First-principles data

SrTiO3 (space group Pm-3m), cleavage on the (111) plane, cubic perovskite structure, with a stepped cut in a cell of 5.52 × 9.57 Å; r²SCAN+rVV10 on r²SCAN geometries (remark: not checked against measurements; in r2SCAN the structure is unstable, or nearly so, even before it's strained; may depend on the slab's thickness); relaxed W<sub>sep</sub> (two-surface total, lowest-energy r2SCAN geometry found) 3.28 J/m2
Ni<sub>3</sub>Si (space group Pm-3m), (100) cleavage, L12 structure, cut between atomic planes 1.73 Å apart, with Ni and Si outermost on one side and Ni on the other; PBEsol on rescaled r²SCAN geometries (remark: not checked against measurements; may be of another magnetic state); relaxed cleavage energy (sum over both faces, 1×1 cell) 5.61 J/m2; sum of the unrelaxed surface energies of the two cleavage faces (γ<sub>1</sub> + γ<sub>2</sub>) 5.81 J/m2; maximum traction under rigid separation (estimated at the r2SCAN peak-traction opening) 39.0 GPa
VN (space group Fm-3m), cleavage on the (110) plane, cut between atomic planes 1.45 Å apart, with V and N outermost on both sides; PBEsol on rescaled r²SCAN geometries (remark: not checked against measurements; a lower magnetic state may have been missed; may be of another magnetic state; in r2SCAN the structure is unstable, or nearly so, even before it's strained; may depend on the slab's thickness); relaxed cleavage energy (sum over both faces, 1×1 cell) 4.45 J/m2
Mo (space group Im-3m), brittle cleavage along a (100) sheet of Mg solutes occupying Mo lattice sites, 2.52 Mg per nm² or 1 per 4 primitive cells of the plane, neutral cell, cut between atomic planes 1.58 Å apart; RPBE on rescaled r²SCAN geometries (remark: not checked against measurements; may be of another magnetic state); relaxed work of separation W<sub>sep</sub> (both surfaces combined) 5.09 J/m2